Simulation summary

Calculations on Sc2N (P63mc) (+1.2% biaxial strain in the (11-20) plane) with DFT (r2SCAN) (remark: without LO-TO splitting) yield an ω_max(Γ) of 458 cm^-1.
With DFT (r2SCAN), we obtain for Al3Fe4 (I4/mmm) (+3% uniaxial strain along [001]) a min. optical phonon freq. at Γ (imag. as negative) of 129.0 cm^-1.
Calculations on ScHfMo4 (F-43m) with hybrid DFT (HSE06) yield a B0 of 194 GPa.
Calculations on InAgZr2 (P4/mmm) with DFT (PBEsol) yield a min. optical phonon freq. at Γ (imag. as negative) of 96.52 cm^-1, a phonon-induced electrical resistivity parallel to the basal plane at 300 K of 22.26 μΩ-cm, an e-ph resistivity at 300 K (I ∥ c) of 37.57 μΩ-cm, an electron-phonon coupling strength λ of 0.434 and an electronic mean free path ℓ at 300 K of 6.104 nm.